Computed values

MACE-MPA-0 (machine-learned potential) predicts that monoclinic K2ZrTiO6 (space group P2/m, no. 10) (2 + 2 superlattice) has a volume of 14.0 Å³ per atom.

PBEsol gives Ta3Ni2 (space group I4/mmm) a volume of 14.8 Å³ per atom.

vdW-DF-cx gives tetragonal Ba4SbBiO (space group I4mm, no. 107) an electron effective mass of 0.27 electron masses.

MACE-MPA-0 (machine-learned potential) gives CoNiSi (space group Pnma) a volume of 10.7 Å³ per atom.

EAM (force field) gives orthorhombic FeCoNiPt (space group Pmm2, no. 25) (1 + 1 superlattice) a shear modulus (Hill average) of 51.82 GPa, a Young's modulus (Hill average) of 142.2 GPa, a highest zone-centre vibration of the computed cell of 277.6 cm⁻¹, a Poisson's ratio (Hill average) of 0.372, a longitudinal speed of sound in a polycrystal of 4.417 km/s and a transverse speed of sound in a polycrystal of 1.993 km/s.

WC gives rhombohedral AgInSeS (space group R3m, no. 160) (1 + 1 superlattice) a volume of 20.8 Å³ per atom.

HSE06 gives monoclinic AgCuGa2Se2Te2 (space group C2, no. 5) a calculated band gap of 1.22 eV.

r2SCAN predicts that orthorhombic Hf2ZrScNb4 (space group Cmm2, no. 35) (2 + 2 superlattice) has a density of states within about 0.4 eV of the Fermi level of 1.393 states/eV per atom.